α-cristobalite SiO2(101) with 4.9 single silanols per nm², band of the O-H stretch of weakly hydrogen-bonded OH bonded to Si (the higher in wavenumber of 2 such; one mode per cell) at the reacting site before the step O-H* + Ir(MeCp)(chd) → O-Ir(chd)* + MeCpH (chd = 1,3-cyclohexadiene), 1.6 nm² cell by rev-vdW-DF2 (remark: not checked against measurements) → IR band intensity per simulation cell (electric field along the surface normal) 2.8 km/mol